{"formula": "Ba2TiSnO6", "sg": "Amm2", "case": "wavelength: 800", "xc": "crystal optics for second-harmonic generation (r2SCAN's bands, shifted to HSE06's gap)", "optical anisotropy Δn (800 nm)": 0.052, "min. phase-matched λ2ω [nm]": 527}